Calculated properties

RPBE//rev-vdW-DF2 run on the reaction Ru(OH)* → Ru* + OH* on Ru(0001) finished: forward barrier E_a,fwd, referenced to the adsorbed reactant = 1.02 eV